DFT results

Crystal	System	Functional	Remark	Result
CH<sub>3</sub>C(CH)OH* on Ru(10-11)	-	r2SCAN+rVV10//rev-vdW-DF2	the same calculation in rev-vdW-DF2 missed its lab check	formation energy relative to CH<sub>4</sub>(g), H<sub>2</sub>O(g) and H<sub>2</sub>(g) 1.95 eV
AlO adsorbed on Mo(321)	-	optB88-vdW//rev-vdW-DF2	the same calculation in rev-vdW-DF2 missed its lab check	formation energy relative to Al(s), H<sub>2</sub>O(g) and H<sub>2</sub>(g) -3.37 eV
CH<sub>3</sub>CO* on CH<sub>3</sub>C-precovered Rh(111), 6.0 CH<sub>3</sub>C nm⁻²	cell cross-section 1.01 nm^2	rev-vdW-DF2	this method missed its lab check on clean surfaces	formation energy relative to CH<sub>4</sub>(g), H<sub>2</sub>O(g) and H<sub>2</sub>(g) 1.68 eV; ΔΔE_ads vs. clean surface (positive = weaker binding) 0.25 eV
O_i in a-InGaZnO<sub>4</sub> (quench rate 3 K/ps)	at a site where it rests at charge 0 as a peroxide ion, with O bonded to Ga at 1.89 Å, Zn at 2.01 Å, Ga at 2.27 Å, and O bonded to Ga at 1.96 Å, Zn at 2.26 Å, Fermi level at the conduction band minimum, against ½O2	r2SCAN	a learned potential made the glass; not checked against measurements, and a related check on crystals missed; a single hole may be bound too weakly; one site in one model	ΔE<sub>f</sub> (charge -1) 0.10 eV